TiGeSi2O8 (Immm) (-0.8% biaxial strain in the (001) plane) was studied in r²SCAN+D3(BJ), where its strain-induced change in total energy equals 2.976 meV per atom and its mean in-plane stress σ∥ (positive = tensile) equals -6.924 GPa.
GaAl4AsSb4 (R3m) (+3% biaxial strain in the (0001) plane, other dimensions held) was studied in r2SCAN, where its strain-induced change in total energy equals 20.49 meV per atom and its mean in-plane stress σ∥ (positive = tensile) equals 3.640 GPa.